Simulation summary

Formula	Symmetry	System	Theory	Remark	Result
Si-I	-	Se(Si)–Se(Si), net spin 1 μB at charge +1 and 0 μB at charge 0	DD-r²SCAN	from an extrapolated curve; such barriers missed their lab check, and real ones can be far lower	ΔEb for electron capture, q = +1 (classical, from potential energy curves along the configuration coordinate) 0.79 eV
polar Pca2₁ HfO2 containing Be on 6.25% of cation sites together with compensating O-site vacancies on 3.12% of O sites	-	stress-free, one quasi-random Hf30Be2O62 cell	DFT-HSE06	not checked against measurements	computed E_gap (counting any defect levels) 5.81 eV
amorphous Si3N4 with surface densities of 4.3 NH2 and 4.3 NH per nm²	-	reaction Ru(PhEt)(Et-chd) → Ru(PhEt)* + Et-chd (Ru(PhEt)(Et-chd) = (1-ethyl-1,4-cyclohexadiene)(ethylbenzene)ruthenium) at a full inhibitor layer of acetylacetone (enol) (bound by Hacac + NH2* → C5H7O2* + NH3; 3.4 per nm²), 1.16 nm² cell	HSE06-D3(BJ)//r²SCAN+rVV10	not checked against measurements; from a constrained structure, not a true saddle; its edge-sharing tetrahedra may be unusually reactive; one patch of a glass that a learned potential made; the slab has a lower form	ΔETS (vs. separated reactants) 4.79 eV; TS energy on the inhibited surface relative to that on the uninhibited surface, each at its best site 3.97 eV
dissociation of gas-phase WF4(NH2)⁺ into WF3(NH2)⁺ and F	-	-	ωB97M-V//ωB97X-D3(BJ)	not checked against measurements	ΔE of dissociation at 0 K 4.48 eV
clean monoclinic HfO2(-111) slab	-	surface Hf atom (bonded to 6 O, and to O of the adsorbate; 1.1 Å below the adsorbate-free surface's top heavy atom) beside the adsorbed product of the step MoO2Cl2 → MoO2Cl* + Cl*, coverage 0.76 per nm²	HSE06 ΔSCF on r²SCAN+rVV10 geometries	its lab check passed, but had no case like this; the product may have lower forms; less sure for a transition metal in a compound	ΔEB(Hf 4f7/2) relative to the substrate line -0.10 eV
aqueous cleavage of the Si-O bond of SiH2(OH)-OSiH3 (a cluster model of hydrogen silsesquioxane) by acid hydrolysis with H3O⁺	-	3 further explicit waters, etchant at 1 mol/L, associative path	DLPNO-CCSD(T)/CBS//B3LYP-D4 plus ωB97M-V/SMD solvation	this method missed its lab check; the change with temperature is unreliable; probably too high, as the hydronium must stay beside the bond	lg(k/s⁻¹) per bond from Eyring theory at 80 °C and c(etchant) = 1 mol/L -1.2; lg(k/s⁻¹) per bond from Eyring theory at 160 °C and c(etchant) = 1 mol/L -0.4
amorphous Ga-Zn mixed oxide with a molar Ga-to-Zn ratio of 5:1	-	Ga atom (bonded to 4 O; 3.80 Å from the defect) at an O vacancy holding one H (charge -1; as H on metal; the missing O was bonded to 3 Ga; nearest metals Ga at 1.6 Å, Ga at 1.8 Å, Ga at 2.1 Å, Ga at 3.4 Å and Ga at 3.4 Å)	DFT-r2SCAN	such values missed their lab check; a learned potential made the glass; metals trap two of the electrons, and in HSE06 such forms are almost never as stable as charge +1	⁷¹Ga QCC (C_Q) -19.4 MHz; EFG asymmetry parameter η 0.31
the gas-phase reaction Rh(thd)(CO)2 + H2 → RhH(CO)2 + Hthd	-	thd: 2,2,6,6-tetramethyl-3,5-heptanedionato	transition-state theory on PBE0-D3(BJ)//ωB97M-V	not checked against measurements; the saddle lies below the separated products; oxidative addition wasn't searched	log10(k_obs/s⁻¹) under pseudo-first-order conditions, 100 Pa co-reactant, 200 °C -7.6; log10(k_obs/s⁻¹) under pseudo-first-order conditions, 100 Pa co-reactant, 300 °C -5.5; log10(k_obs/s⁻¹) under pseudo-first-order conditions, 100 Pa co-reactant, 400 °C -4.0
α-quartz O2Si	P3_221	P(Si)–V(Si), charge 0, spin 1/2, about C1 symmetry, nucleus: O with 2 Si at 1.67 Å, part of the defect, 2.86 Å from the atom with the most spin	PBEsol on HSE06 geometries	-	¹⁷O A_iso 0.65 MHz; A_dip(¹⁷O) (A∥ = A_iso + 2A_dip) -0.33 MHz; ¹⁷O quadrupolar coupling constant CQ -7.58 MHz; ∫(ρ↑ − ρ↓) dV over the atom's Voronoi cell -0.001 electrons
the aqueous equilibrium [Zn(H2O)6]²⁺ + C2H4O7P2⁴⁻ ⇌ [Zn(C2H4O7P2)(H2O)3]²⁻ + 3 H2O	-	ligand, in any protonation state: 1-hydroxyethane-1,1-diphosphonate	r²SCAN-D4/SMD//B3LYP-D4 with no outer waters	the same calculation in ωB97M-V/SMD missed its lab check; the method's mean absolute error on like measurements is 8.8 log units	log10 of the stability constant at 25 °C 29.1
(0001) surface of AlN, three quarters of its topmost aluminum atoms capped by NH2 and the remainder by NH3, after exchanging 1.0 NH2 per square nanometer for bromine	-	1.00 nm² cell	r²SCAN+rVV10	from a provisional projection; the polar slab has an unscreened field	ICOHP(Br-Al), mean for added Br bonded to 1 Al -4.88 eV; avg. Br-Al bond order from ICOBI, added Br on 1 Al 0.63
bare CoSi2(111), ending in a Si-Co-Si trilayer	-	Cl atom (in CH3Cl2Si; bonded to Si, and to Si of the surface) of reacted SiMeCl3 (split into CH3Cl2Si (on Co and Si) and Cl (on Co and Si)), coverage 0.91 per nm²	PBEsol ΔSCF on r²SCAN+rVV10 geometries	not checked against measurements; other products may be lower	core-level Cl 2p3/2 binding-energy shift (relative to Cl bonded to Si in gaseous SiMeCl3, after adding the adsorbate-free surface's work function) -2.02 eV
gaseous HfBr4	-	name: hafnium tetrabromide	binary-encounter-Bethe (BEB) theory on Hartree-Fock orbitals with an ωB97M-V threshold	not checked against measurements; Hartree-Fock's electronic state may differ from DFT's	total electron impact ionisation cross-section at 12 eV 0.483 Å²; total electron impact ionisation cross-section at 15 eV 3.32 Å²; total electron impact ionisation cross-section at 20 eV 8.53 Å²; total electron impact ionisation cross-section at 30 eV 14.4 Å²; total electron impact ionisation cross-section at 50 eV 18.3 Å²; total electron impact ionisation cross-section at 70 eV 18.7 Å²
P42/nmc Hf0.5Zr0.5O2 containing 6.25 cation% La, 3.12 cation% Ce and compensating vacancies on 1.56% of O sites	-	stress-free, one quasi-random Zr15Hf14La2CeO63 cell	DFT-PBEsol	the same calculation in r2SCAN+rVV10 missed its lab check	average clamped static dielectric constant 44.6; lowest eigenvalue of the clamped static dielectric tensor 25.0; middle principal static relative permittivity at fixed strain 50.8; maximum principal value of the clamped static dielectric tensor (constant strain) 58.0
clean Ge(001)-(2×1)	-	reaction PH3(g) → PH2* + H* (dissociative adsorption; PH2 goes to the Ge atom and H to the Sn atom) at the two atoms of one dimer (bare Ge and bare Sn), 2.56 nm² cell	r²SCAN+rVV10	-	TS distance between the P and Ge atoms that become bonded 2.35 Å; TS distance between the H and Sn atoms that become bonded 2.04 Å; d(P–H) at the TS (bond cleaved) 1.72 Å; lower bound on the imaginary frequency of the transition state 826 cm-1
gaseous SiMe(NH2)2⁺	-	singlet, cation of: diamido(methyl)silicon	ωB97X-D3(BJ)	-	E_ZPE 2.484 eV
gaseous Cu(S2CNMe2)2	-	from the crystal with space group C2/c, 4 formula units per primitive cell	r²SCAN on an unrelaxed geometry taken from a crystal	-	energy of the S = 3/2 state relative to the S = 1/2 state 325 kJ/mol
gaseous FeH(CO)3	-	name: tricarbonylhydridoiron	binary-encounter-Bethe (BEB) theory on Hartree-Fock orbitals with an ωB97M-V threshold	not checked against measurements; Hartree-Fock's electronic state may differ from DFT's	maximum total electron-impact ionization cross section 10.6 Å²; incident electron energy at maximum ionization cross section 100 eV
amorphous In-Ga-Zn oxide (In:Ga:Zn = 4:2:3)	-	Ga atom (with a share of the trapped electrons; neighbours O at 1.89, 1.92 and 1.92 Å; nearest metal Zn at 2.53 Å; 1.62 Å from the defect) at an O vacancy (charge 0; the missing O was bonded to 1 In, 1 Ga and 1 Zn; nearest metals Ga at 1.6 Å, Zn at 1.7 Å, In at 2.3 Å, In at 3.0 Å and Zn at 3.1 Å)	DFT-r2SCAN	a learned potential made the glass	increase in s-electron count within the atomic sphere relative to the same atom without the defect 0.10
wurtzite AlN with Lu on 25% of the cation sites	-	stress-free, one quasi-random Al36Lu12N48 cell	r²SCAN+rVV10	-	effective CN of Al 4.0; mean bond length around Al 1.909 Å; effective CN of Lu 4.0; mean bond length around Lu 2.163 Å; effective CN of N 3.7; mean bond length around N 1.941 Å
ordered Hf0.5Zr0.5O2	P2_1	C(Hf), an ordered alloy	DD-RSH-CAM	-	nearest-neighbor C-O distance (charge state +4) 1.26 Å; carbon displacement from the lattice site in the +4 charge state 1.33 Å; nearest-neighbor C-O distance (charge state +3) 1.26 Å; carbon displacement from the lattice site in the +3 charge state 1.30 Å; nearest-neighbor C-O distance (charge state +2) 1.26 Å; carbon displacement from the lattice site in the +2 charge state 1.31 Å
GaSb	F-43m	undissociated screw dislocation, Burgers vector 1/2⟨110⟩, line along ⟨110⟩, core structure: glide set, reconstructed with a double period, dipole array with cores 21 Å apart	DFT-r2SCAN	not checked against measurements	θ_min (dislocation core) 90 degrees; largest bond angle in the core 128 degrees; lowest Voronoi volume change per atom with respect to the bulk, dislocation core -3.5 %; max[(V_Voronoi − V_bulk)/V_bulk] over core atoms 9.7 %
AlNi	Pm-3m	V_Ni-V_Al divacancy	RPBE	the same calculation in r2SCAN missed its lab check on diffusion in compounds; its lowest form is 2 × Ni vacancy plus Ni on Al's site; a lower path may exist	barrier height for migration 1.31 eV; Q (formation plus migration), stoichiometric crystal at 300 °C 2.94 eV; migration barrier relative to the lowest metastable state along the path 1.22 eV; Esp − E_unrec, saddle point minus unreconstructed defect 0.77 eV
gaseous Ta(OMe)2	-	name: dimethoxotantalum	ωB97M-V//ωB97X-D3(BJ)	a ground state's spin is unsure	ground-state spin multiplicity (2S + 1) 2